We ran MACE-MPA-0+D3(BJ) (machine-learned potential) on Ba1 O12 Pb1 Sr2 Ti4 (P4/mmm) and found that its energy of formation is -3.15 eV/atom. We ran GGA-PBEsol on PtPdSi (C2/m) and found that its density of states within about 0.2 eV of the Fermi level is 0.312 states/eV per atom. When a neutral Sn-site vacancy in Ge1 Si2 Sn1 (R3m) (calculated in a cell of 28 atoms) is calculated with GGA-PBEsol, the calculated gap between filled and empty levels is 0.000 eV. We ran PET-OMAD-S (machine-learned potential) on Ba substituting for Sr in SrAg2AlSb (I4mm) (1 in 5) and found that its substitution energy is 0.04 eV.